Simulation summary

Compound, Symmetry, Case, Functional, Result
W2MoCrN4(11-20) surface, P-6m2, 5.6 Å film, r2SCAN+rVV10, N(E) within ~0.2 eV of E_F 0.468 states/eV per atom
InAuZrTe3(010) surface, Cmcm, 14.9 Å film, r2SCAN meta-GGA, N(E) within ~0.2 eV of E_F 0.115 states/eV per atom
In4SbSe3, I4/mmm, "(100) surface, 14.7 Å film", GGA-PBEsol, N(E) within ~0.2 eV of E_F 0.364 states/eV per atom
Ba3Mg2, P4/mmm, -, OFR2, N(E) within ~0.2 eV of E_F 1.068 states/eV per atom
CaFe2Si2, I4/mmm, -, GGA-PBEsol, N(E) within ~0.2 eV of E_F 0.833 states/eV per atom; spin polarisation of the electronic states near the Fermi level -43.32 %; largest local spin magnetic moment μ_spin 0.730 Bohr magnetons
Pt2PdSn6(10-10) surface, P-3m1, 15.7 Å film, HSE06 hybrid DFT, N(E) within ~0.2 eV of E_F 0.354 states/eV per atom
Ta5Mn4Fe(110) surface, P4/mmm, 6.4 Å film, GGA-PBEsol, N(E) within ~0.2 eV of E_F 1.021 states/eV per atom; spin polarisation of the electronic states near the Fermi level -31.03 %; largest local spin magnetic moment μ_spin 1.415 Bohr magnetons
Ni2Cu7, P-31m, -, DFT-LDA, N(E) within ~0.2 eV of E_F 0.520 states/eV per atom